When BiMn$_{2}$Sb (space group #187) is calculated with SevenNet-l3i5 (machine-learned potential), the mean atomic volume is 22 Å³/atom.